DFT results

According to PBEsol+DMFT, Zr2Ni2GaSb in I-42d, tetragonal has a largest lasting magnetic moment of any d shell in the paramagnetic regime of 0.028 Bohr magnetons and a largest unscreened (instantaneous) d-shell local moment of 1.007 Bohr magnetons.